DFT results

InGaZnO4 in a low-density amorphous state at 4.75 g/cm³, Ga atom (neighbours O at 1.83, 1.89 and 1.96 Å; H at 1.57 Å; nearest metal Ga at 3.00 Å; 1.57 Å from the defect) at an O vacancy holding two H (charge +2; as one H on metal and a hydroxyl; the missing O was bonded to 1 Ga and 2 Zn; nearest metals Ga at 1.8 Å, Zn at 2.5 Å, Zn at 2.8 Å, In at 3.1 Å and Ga at 3.7 Å) by r2SCAN ΔSCF (remark: not checked against measurements; a learned potential made the glass; without the cell's charged background, about 0.2 eV higher per unit of positive charge) -> Ga 2p BE shift vs. mean Ga BE of the defect-free film 1.21 eV
beta-Ga2O3 [C2/m, monoclinic], C atom occupying an O lattice site, charge 0, on the O site with 3 Ga at 1.84 to 1.94 Å, atom: Ga with 5 O at 1.96 to 2.21 Å and 1 C at 1.97 Å, 2.0 Å from the defect by PBEsol ΔSCF on r2SCAN geometries (remark: such values missed their lab check, which had only other elements) -> Ga 2p binding energy shift with respect to the corresponding site in the pristine bulk -0.46 eV, Ga 2p XPS chemical shift vs. the mean of all gallium sites in the defect-free crystal -0.53 eV